optB88-vdW gives Ga4N3As (#156) (-3% uniaxial strain along [1-100]) a density of states within about 0.2 eV of the Fermi energy of 0.148 states/eV per atom. DFT-PBE gives MoN (#194) a total density of states (TDOS) at EF of 0.358 states/eV per atom. DFT-r2SCAN gives Hf2MoRu3Si3 (Amm2) a density of states within about 0.2 eV of the Fermi energy of 0.554 states/eV per atom. DFT-PBEsol predicts that KBaFe4As4 (#12) has a density of states within about 0.2 eV of the Fermi energy of 0.793 states/eV per atom, a spin polarisation near the Fermi level of -33.20 % and a largest local spin magnetic moment μ_spin of 1.141 μB.